Calculated properties

Compound, Symmetry, Case, Theory, Remark, Result
Ru, P63/mmc, "decohesion between adjacent (10-10) planes, interlayer spacing 1.56 Å at the cleavage plane", r²SCAN, r2SCAN probably overstates the clean faces' magnetism, cleavage stress σ at an opening of 1.05 Å (unrelaxed) 34.2 GPa; cleavage stress σ at an opening of 1.4 Å (unrelaxed) 24.1 GPa; cleavage stress σ at an opening of 1.9 Å (unrelaxed) 12.2 GPa; cleavage stress σ at an opening of 2.6 Å (unrelaxed) 4.96 GPa; cleavage stress σ at an opening of 3.6 Å (unrelaxed) 1.30 GPa
Co, P63/mmc, "decohesion at a (0001) layer of magnesium atoms substituting for cobalt, 4.78 Mg atoms/nm² (1 per 4 primitive surface cells), charge-neutral supercell, cleaved between atomic layers 1.98 Å apart", GGA-PBEsol, -, cleavage stress σ at an opening of 0.25 Å (unrelaxed) 25.1 GPa; cleavage stress σ at an opening of 0.45 Å (unrelaxed) 31.6 GPa; cleavage stress σ at an opening of 0.55 Å (unrelaxed) 32.2 GPa; cleavage stress σ at an opening of 0.65 Å (unrelaxed) 31.7 GPa; cleavage stress σ at an opening of 0.9 Å (unrelaxed) 27.3 GPa; cleavage stress σ at an opening of 1.4 Å (unrelaxed) 16.7 GPa
Si, Fd-3m, "decohesion at a (111) layer of titanium atoms substituting for silicon, 1.95 Ti atoms/nm² (1 per 4 primitive surface cells), charge-neutral supercell, cleaved between atomic layers 2.36 Å apart", r²SCAN, -, cleavage stress σ at an opening of 0.25 Å (unrelaxed) 15.7 GPa; cleavage stress σ at an opening of 0.45 Å (unrelaxed) 19.8 GPa; cleavage stress σ at an opening of 0.6 Å (unrelaxed) 20.5 GPa; cleavage stress σ at an opening of 0.65 Å (unrelaxed) 20.5 GPa; cleavage stress σ at an opening of 0.9 Å (unrelaxed) 18.9 GPa; cleavage stress σ at an opening of 1.4 Å (unrelaxed) 13.1 GPa
Al, Fm-3m, "decohesion at a (111) layer of manganese atoms substituting for aluminum, 3.63 Mn atoms/nm² (1 per 4 primitive surface cells), charge-neutral supercell, cleaved between atomic layers 2.30 Å apart", r²SCAN, -, cleavage stress σ at an opening of 2.2 Å (unrelaxed) 2.50 GPa